Calculated properties

[r²SCAN+rVV10] lone Mo ad-atom on Mg(0001): closest Mg separation at the diffusion saddle point (lowest-barrier hop) = 2.86 Å, z_TS − z_top(clean) for the lowest-barrier hop = 2.04 Å, unsigned Hirshfeld spin moment of the adatom in the transition state for the easiest hop = 4.58 μB